- Rh<sub>5</sub>Pd in No. 123: PET-MAD-S 1.6 (machine-learned potential) volume per atom 14.0 Å³ per atom
- Mg<sub>4</sub>IrRhGe<sub>2</sub> in No. 187, silicon-on-germanium substitution (next to 3 Ir), substituted fraction x = 1/8: EV93 (remark: doubtful) electronic DOS in a window of about ±0.4 eV centered on the Fermi energy 0.263 states/eV per atom
- MgTi<sub>2</sub>Nb in No. 123: PBEsol+DMFT maximum PM-phase persistent d-shell moment 0.237 μB, largest equal-time local magnetic moment of any d shell 1.763 μB
- Cd<sub>2</sub>HgTe<sub>3</sub>, film, in (010) orientation,, approximately 14 Å thick, {110} in cubic notation, with sulfur replacing the outermost tellurium: HISS calculated band gap E<sub>g</sub> 1.61 eV
- K2Cd3SnP4 in P1, neutral Ar interstitial, 30-atom cell, from the pure elements: hybrid DFT (HSE06) (remark: doubtful: it includes the strain energy of another functional's geometry) defect formation energy 2.56 eV
- HfNiGe2 in P4/nmm, neutral Hf-on-Ni antisite, 32-atom cell: r2SCAN+rVV10 electronic DOS in a window of about ±0.4 eV centered on the Fermi energy 0.489 states/eV per atom
- Co2Pt2Cu in Imm2: HISS calculated band gap E<sub>g</sub> 0.00 eV
- zinc-blende ZnO, arsenic-on-zinc substitution, substituted fraction x = 1/16: WC (remark: doubtful: it includes the strain energy of another functional's geometry) substitution energy 3.49 eV